Relaxed structures from a DFT study of gaseous ZrCl3(hfac); name: trichloro(hexafluoroacetylacetonato)zirconium

They can include metastable forms and fragments. An ion may have rearranged or come apart. Learned potentials proposed many of the starting structures.

The neutral form of ZrCl3(hfac) (5 C, 3 Cl, 6 F, 1 H, 2 O and 1 Zr atoms, singlet), relaxed in ωB97X-D3(BJ):
18
pbc="F F F"
Zr 2.242 0.941 -0.777
Cl 3.845 -0.673 -0.302
Cl 2.033 1.485 -3.028
Cl 3.309 2.855 0.034
F -1.41 2.787 1.626
C -1.176 1.528 2.013
F -2.348 0.953 2.316
F -0.419 1.551 3.117
C -0.438 0.763 0.896
O 0.671 1.299 0.561
C -0.982 -0.39 0.358
C -0.275 -1.062 -0.66
C -0.857 -2.35 -1.287
F -1.103 -2.145 -2.586
F -2.002 -2.717 -0.693
F 0.022 -3.349 -1.166
O 0.826 -0.704 -1.135
H -1.936 -0.771 0.713

The cation of ZrCl3(hfac) (5 C, 3 Cl, 6 F, 1 H, 2 O and 1 Zr atoms, charge +1, doublet), relaxed in ωB97X-D3(BJ):
18
pbc="F F F"
Zr 1.865 1.461 -0.459
Cl 4.138 0.571 -0.319
Cl 1.586 2.991 -2.113
Cl 3.208 2.265 1.419
F -2.388 2.185 1.415
C -1.868 1.035 1.845
F -2.835 0.13 1.971
F -1.283 1.226 3.028
C -0.798 0.565 0.831
O 0.169 1.392 0.678
C -0.914 -0.65 0.157
C 0.053 -1.023 -0.774
C -0.051 -2.347 -1.567
F -0.074 -2.068 -2.87
F -1.152 -3.016 -1.236
F 1.021 -3.093 -1.291
O 1.093 -0.328 -1.061
H -1.77 -1.297 0.343

The anion of ZrCl3(hfac) (5 C, 3 Cl, 6 F, 1 H, 2 O and 1 Zr atoms, charge -1, doublet), relaxed in ωB97X-D3(BJ):
18
pbc="F F F"
Zr 2.101 0.839 -0.891
Cl 4.368 0.233 -0.259
Cl 2.376 0.178 -3.169
Cl 2.394 3.154 -0.382
F 0.909 -1.415 3.122
C 0.298 -1.885 2.008
F -0.936 -2.295 2.385
F 0.984 -2.993 1.643
C 0.246 -0.858 0.908
O 1.451 -0.462 0.499
C -0.955 -0.383 0.395
C -0.989 0.578 -0.615
C -2.284 1.108 -1.175
F -2.411 2.444 -0.996
F -3.365 0.532 -0.598
F -2.392 0.896 -2.507
O 0.095 1.102 -1.159
H -1.891 -0.77 0.793
